{"formula": "Zr2WRu3Si3", "sg": "No. 38", "case": "(001) plane strained biaxially by -3%", "xc": "DFT (PBEsol)", "density of states within about 0.2 eV of the Fermi level [states/eV per atom]": 0.526, "energy relative to the unstrained cell [meV/atom]": 34.62, "mean in-plane stress, positive in tension [GPa]": -12.96}
{"formula": "TiSe3 (titanium triselenide)", "sg": "No. 63", "xc": "GFN1-xTB (tight binding)", "density of states within about 0.2 eV of the Fermi level [states/eV per atom]": 0.236}
{"formula": "Zr3TaC2N2", "sg": "R-3m", "xc": "TPSS", "density of states within about 0.2 eV of the Fermi level [states/eV per atom]": 0.298}
{"formula": "Co2C", "sg": "Pnnm", "case": "-0.8% uniaxial strain along [001]", "xc": "DFT (PBEsol)", "density of states within about 0.2 eV of the Fermi level [states/eV per atom]": 0.943, "energy relative to the unstrained cell [meV/atom]": 0.632, "uniaxial stress, positive in tension [GPa]": -2.482}
{"formula": "Ni3AlZn2Ga", "sg": "No. 12", "case": "(010) plane strained biaxially by -0.8%", "xc": "DFT (PBEsol)", "density of states within about 0.2 eV of the Fermi level [states/eV per atom]": 0.504, "energy relative to the unstrained cell [meV/atom]": 1.581, "mean in-plane stress, positive in tension [GPa]": -2.273}
{"formula": "ReFe", "sg": "No. 51", "case": "with the lattice vectors of MnFe", "xc": "HSE12", "density of states within about 0.2 eV of the Fermi level [states/eV per atom]": 0.475, "mean Fermi velocity [10⁵ m/s]": 7.254}
{"formula": "K2In", "sg": "No. 191", "xc": "rMS-RPBEl", "density of states within about 0.2 eV of the Fermi level [states/eV per atom]": 0.681, "mean Fermi velocity [10⁵ m/s]": 3.762}
{"formula": "LuNiZn4", "sg": "No. 216", "case": "with the lattice vectors of LuRuZn4", "xc": "hybrid DFT (HSE06)", "density of states within about 0.2 eV of the Fermi level [states/eV per atom]": 0.499}